SiC (polytype 3C, space group F-43m, dopant Ti, C-site dopant occupancy 6.25%, concentration 3.0×10²¹ cm⁻³), periodic impurity array (q = 0), undoped r2SCAN latt. params., site sym. 3m, w/o SOC
functional: TASK on r2SCAN geometries
remark: not checked against measurements; the valence band edge is ill-defined
calculated mean energy of the third-lowest impurity band in the gap (above the valence band edge): 1.85 eV
calculated bottom of the third-lowest impurity band in the gap (above the valence band edge): 1.19 eV
calculated top of the third-lowest impurity band in the gap (above the valence band edge): 2.15 eV
filling of the third-lowest impurity band in the gap: 100 %
share on Ti of the third-lowest impurity band in the gap: 46 %
share on Ti's neighbors of the third-lowest impurity band in the gap: 23 %